Q: What does HSE give for Se substituting for N (Se_N) in beta-silicon nitride (#176) (charge +2, spin 1/2, on the N site with 3 Si at a mean 1.73 Å, about C3h symmetry, nucleus: Se with 3 Si at 2.25 Å, part of the defect and with the most spin) (remark: the isotropic part lacks core polarization; in a test radical the isotropic part was over 25% off the all-electron value)?
A: The principal ⁷⁷Se hyperfine value (smallest in size) is -184 MHz, the principal ⁷⁷Se hyperfine value (middle in size) is -184 MHz and the principal ⁷⁷Se hyperfine value (largest in size) is 811 MHz.